[GGA-PBE] InBAsBi in R3m, (11-20) surface, 8.3 Å film: calculated Eg^dir = 0.516 eV
[WC] CsK3Cl4 in R-3m, (11-20) surface, 4.6 Å film: calculated Eg^dir = 5.210 eV